{"formula": "amorphous HfAl2O5", "case": "Fe on Al's site, mean over sites", "xc": "HSE", "remark": "this method failed its lab check; a learned potential made the glass", "transition level above valence band (+1/0) [eV]": 0.89, "transition level below conduction band (+1/0) [eV]": 4.84, "transition level above valence band (0/-1) [eV]": 3.58, "transition level below conduction band (0/-1) [eV]": 2.15, "transition level above valence band (-1/-2) [eV]": 5.42, "transition level below conduction band (-1/-2) [eV]": 0.31}